First-principles data

monoclinic HfO2 [#14], As substitutional on Hf, charge +1, atom: O with 1 As at 1.81 Å and 2 Hf at 2.13 to 2.20 Å, 1.8 Å from the defect by HSE06 ΔSCF on r²SCAN geometries (remark: such values missed their lab check) => O 1s core-level shift relative to the same site in the perfect crystal 0.93 eV, O 1s core-level binding energy shift relative to the average over O sites in the perfect crystal 0.67 eV
amorphous InGaZnO4 with an amorphous SiO2 overlayer, O atom (bonded to 1 Ga at 1.83 Å and 3 Zn at 2.02 to 2.27 Å; 6.9 Å into the amorphous InGaZnO4 from the interface) in a stack by r²SCAN ΔSCF on HSE06 geometries (remark: atoms' shifts narrowly missed their lab check; one small model of the interface) => O 1s BE shift (reference: mean peak position inside the amorphous InGaZnO4 film) 0.15 eV
amorphous In-Ga-Zn oxide (In:Ga:Zn = 5:1:6), O atom (neighbours Zn at 1.95 Å (which has 4 O), Zn at 1.99 Å (4 O), Zn at 2.11 Å (5 O), In at 2.16 Å (6 O); 3.24 Å from the defect) at an O vacancy holding one H (charge +1; as H on metal; the missing O was bonded to 2 In and 2 Zn; nearest metals Zn at 2.2 Å, In at 2.2 Å, Zn at 2.6 Å, Zn at 2.6 Å and In at 2.7 Å) by HSE06 ΔSCF on r²SCAN geometries (remark: not checked against measurements; a learned potential made the glass; without the cell's charged background, about 0.2 eV higher per unit of positive charge) => O 1s binding energy relative to the average for oxygen in the defect-free film 0.08 eV
α-cristobalite SiO2(101) slab with single (Q3) silanols at a coverage of 4.9 nm⁻², O atom (in C6H17HfN2O; bonded to H and Hf; accepting an H bond from O) of the adsorbed product of the step O-Hf(NEtMe)3* + H2O → O-Hf(NEtMe)2(OH)* + HNEtMe (earlier: Hf(NEtMe)4 binds at O-H and loses NEtMe as HNEtMe), adsorbed at an areal density of 0.61/nm² by r²SCAN ΔSCF on r²SCAN+rVV10 geometries (remark: not checked against measurements; the product may have lower forms) => O 1s CLS relative to O coordinated to 2 H in an isolated H2O molecule -2.78 eV, initial-state contribution to the O 1s core-level shift relative to O bonded to 2 H in gas-phase H2O -0.12 eV, electronic relaxation part of the oxygen 1s XPS shift, referenced to O attached to 2 H in H2O vapour -2.66 eV
Al2O3-covered Al0.25Ga0.75N(0001), O atom (bonded to 4 Al at 1.86 to 2.25 Å; 3.2 Å into the amorphous Al2O3 from the interface at the N face (000-1) of Al0.25Ga0.75N) in a stack by PBEsol ΔSCF on HSE06 geometries (remark: atoms' shifts narrowly missed their lab check; one small model of the interface; the glass has partly ordered) => O 1s BE shift (reference: mean peak position inside the amorphous Al2O3 film) 0.34 eV, initial-state contribution to the O 1s core-level shift relative to the mean line inside the amorphous Al2O3 0.37 eV, ΔBE(O 1s) from final-state screening (vs. a-Al2O3 interior average) -0.03 eV
SiO2 film on the Si(110) substrate in model 2, O atom (bonded to 2 Si at 1.61 to 1.62 Å with an angle of 122°; 3.3 Å from the defect's centre; 0.5 Å into the amorphous SiO2 from the interface) at a Si dangling bond (backed by three Si, a centre of the Pb family) (charge 0; spin moment 1 μB; 2.2 Å into the Si from the interface) in a stack by r²SCAN ΔSCF on HSE06 geometries (remark: atoms' shifts narrowly missed their lab check; one small model of the interface; the mean of any spin-split line) => O 1s XPS peak shift toward higher binding energy from the average position inside the amorphous SiO2 before the defect is introduced -1.08 eV
orthorhombic Hf0.5Zr0.5O2 between W(001) electrodes with 6.0 more O per nm², O atom (bonded to 2 Hf at 2.06 to 2.21 Å and 2 Zr at 2.22 to 2.66 Å; 2.1 Å from the defect's centre; 4.0 Å into the orthorhombic Hf0.5Zr0.5O2 from the electrode's outer plane that the polarization points away from) at an O vacancy (3.9 Å into the orthorhombic Hf0.5Zr0.5O2 from the electrode's outer plane that the polarization points away from) in a stack by LAK ΔSCF on r²SCAN geometries (remark: atoms' shifts narrowly missed their lab check; one small model of the interface; the stack has a lower, rebuilt form; includes a wider rearrangement of the stack; the shift's zero is unsure by a few tenths of an eV) => core-level O 1s binding-energy shift (relative to the mean line 3 to 5.5 Å from the metal in the orthorhombic Hf0.5Zr0.5O2 without the defect) 0.20 eV
amorphous InGaZnO4, O atom (of a hydroxyl; neighbours Zn at 2.09 Å (which has 5 O), In at 2.18 Å (6 O), Zn at 2.28 Å (4 O); H at 0.972 Å; 0.97 Å from the defect) at interstitial H (charge -1; as a hydroxyl; nearest metals Zn at 2.6 Å, Zn at 2.7 Å, In at 2.7 Å, Ga at 3.1 Å and Ga at 3.3 Å) by LAK ΔSCF on r²SCAN geometries (remark: a learned potential made the glass; metals trap two of the electrons, and in HSE06 such forms are almost never as stable as charge +1; includes a lasting rearrangement of the glass; without the cell's charged background, about 0.2 eV higher per unit of positive charge) => O 1s binding energy relative to the average for oxygen in the defect-free film 1.65 eV
fluorinated hexagonal La2O3(0001), with 15.0 F per nm², surface O atom (bonded to 4 La; 2.3 Å below the surface's top heavy atom) by r²SCAN ΔSCF on r²SCAN+rVV10 geometries (remark: its lab check passed, but had no case like this; one of several forms of this termination; the surface is metastable, as it has a lower form; the substrate's O line converged slowly; a little less sure, as it converged slowly) => O 1s relative binding energy (substrate line set to zero) 0.19 eV, core-hole screening contribution to the O 1s BE shift relative to the substrate signal 0.35 eV
bare cubic TaN(100), distorted, O atom (bonded to Ta of the surface) of reacted O3 (split into 3 × O (on Ta)), coverage 0.65 per nm² by r²SCAN ΔSCF on r²SCAN+rVV10 geometries (remark: not checked against measurements; the thin slab distorts; the surface is metastable, as it has a lower form; the slab is probably too thin, so it may be 0.4 eV off; other products may be lower) => O 1s XPS BE shift (ref. O bonded to O in O3 gas, adsorbate-free surface WF added) -8.55 eV, initial-state contribution to the O 1s core-level shift relative to O bonded to O in gas-phase O3 (work function of the adsorbate-free surface added) -4.42 eV, O 1s binding-energy shift due to final-state effects (relative to O bonded to O in O3 gas, with the adsorbate-free surface's work function added) -4.13 eV
bare C54-TiSi2(001), O atom (bonded to C, and to Ti of the surface) of intact adsorbed hexafluoroacetylacetone (enol), coverage 0.64 per nm² by r²SCAN ΔSCF on r²SCAN+rVV10 geometries (remark: not checked against measurements; the thin slab distorts; the surface is metastable, as it has a lower form) => core-level O 1s binding-energy shift (relative to O bonded to C in gaseous Hhfac, after adding the adsorbate-free surface's work function) -3.39 eV, initial-state part of the O 1s shift (relative to O bonded to C in gaseous Hhfac, after adding the adsorbate-free surface's work function) -0.94 eV, final-state (screening) part of the O 1s shift (relative to O bonded to C in gaseous Hhfac, after adding the adsorbate-free surface's work function) -2.45 eV
amorphous In-Ga oxide (In:Ga = 1:2), O atom (neighbours Ga at 1.88 Å (which has 5 O), Ga at 1.91 Å (5 O), In at 2.02 Å (5 O); 2.51 Å from the defect) at an O vacancy holding one H (charge -1; as H on metal; the missing O was bonded to 2 In and 2 Ga; nearest metals Ga at 1.9 Å, Ga at 2.4 Å, In at 2.5 Å, In at 2.6 Å and In at 2.7 Å) by LAK ΔSCF on r²SCAN geometries (remark: not checked against measurements; a learned potential made the glass; metals trap two of the electrons, and in HSE06 such forms are almost never as stable as charge +1; without the cell's charged background, about 0.2 eV higher per unit of positive charge) => O 1s binding energy relative to the average for oxygen in the defect-free film -0.27 eV
amorphous In-Ga-Zn oxide (In:Ga:Zn = 1:3:2), O atom (of a hydroxyl; neighbours Zn at 2.13 Å (which has 4 O), In at 2.24 Å (5 O), In at 2.31 Å (5 O); H at 0.974 Å; 0.97 Å from the defect) at interstitial H (charge -1; as a hydroxyl; nearest metals Zn at 2.6 Å, In at 2.6 Å, In at 2.7 Å, Ga at 3.0 Å and Ga at 3.1 Å) by HSE06 ΔSCF on r²SCAN geometries (remark: a learned potential made the glass; metals trap two of the electrons, and in HSE06 such forms are almost never as stable as charge +1; without the cell's charged background, about 0.2 eV higher per unit of positive charge) => O 1s binding energy relative to the average for oxygen in the defect-free film 1.27 eV
amorphous mixed oxide of indium, gallium and zinc in the atomic proportions 4:1:1, O atom (neighbours In at 2.07 Å (which has 5 O), In at 2.10 Å (5 O), In at 2.12 Å (4 O), In at 2.53 Å (6 O); 2.79 Å from the defect) at an O vacancy holding two H (charge 0; as two H on metals; the missing O was bonded to 4 In; nearest metals In at 2.2 Å, In at 2.2 Å, In at 2.2 Å, In at 2.3 Å and In at 3.7 Å) by r²SCAN ΔSCF (remark: not checked against measurements; a learned potential made the glass; includes a lasting rearrangement of the glass) => O 1s binding energy relative to the average for oxygen in the defect-free film -0.02 eV
rutile TiO2 [P42/mnm], W on Ti's site, charge +2, atom: O with 1 W at 1.91 Å and 2 Ti at 2.05 to 2.06 Å, 1.9 Å from the defect by HSE06 ΔSCF on r²SCAN geometries (remark: such values missed their lab check) => O 1s core-electron binding energy shift (ΔCEBE) relative to the pristine lattice 0.52 eV
amorphous In2O3, O atom (neighbours In at 2.18 Å (which has 5 O), In at 2.19 Å (5 O), In at 2.21 Å (5 O), In at 2.24 Å (6 O); 2.32 Å from the defect) at interstitial H (charge -1; as H on metal; nearest metals In at 1.7 Å, In at 2.0 Å, In at 3.0 Å, In at 3.1 Å and In at 3.1 Å) by HSE06 ΔSCF on r²SCAN geometries (remark: not checked against measurements; a learned potential made the glass; usually not the lowest form at this charge; includes a lasting rearrangement of the glass; without the cell's charged background, about 0.2 eV higher per unit of positive charge) => O 1s binding energy relative to the average for oxygen in the defect-free film -0.19 eV